First-principles data

DFT-PBEsol predicts that an uncharged 180° domain wall in an NbOI2-type monolayer of NbOClI (Cl above, I below) (started within a pair of chains, two walls per 4 cells) (remark: not checked against measurements; the wall may be at a saddle, and functionals differ widely) has a wall energy (negative if stripes are preferred) of 0.05 meV/Å, a wall width (from the steepest gradient between rows) of 3.1 Å and a peak polar displacement between the walls as a share of the uniform layer's of 0.99.

DFT-PBEsol gives 1L PbGeS2 (SnS-type, Ge/S upper sublayer, Pb/S lower sublayer) with a neutral 180° domain wall (wall started between rows of atoms, periodic cell of 6 unit cells holding two walls) (remark: not checked against measurements; the wall may be at a saddle, and functionals differ widely) a wall energy (negative if stripes are preferred) of 41.36 meV/Å and a peak polar displacement between the walls as a share of the uniform layer's of 1.02.

r2SCAN+rVV10 predicts that a charge-neutral 180° DW in monolayer SnS-type GeSe (at -2% strain along the armchair axis with the other axis held, started between two rows, two walls per 6 cells) (remark: not checked against measurements; the wall may be at a saddle, and functionals differ widely) has a wall energy (negative if stripes are preferred) of 156.02 meV/Å and a peak polar displacement between the walls as a share of the uniform layer's of 1.

r2SCAN+rVV10 predicts that a charge-neutral 180° DW in monolayer SnS-type GeS (at +4% strain along the armchair axis with the other axis held, started between two rows, two walls per 10 cells) (remark: not checked against measurements; the wall may be at a saddle, and functionals differ widely) has a wall energy (negative if stripes are preferred) of 168.24 meV/Å, a wall width (from the steepest gradient between rows) of 2.0 Å and a peak polar displacement between the walls as a share of the uniform layer's of 1.03.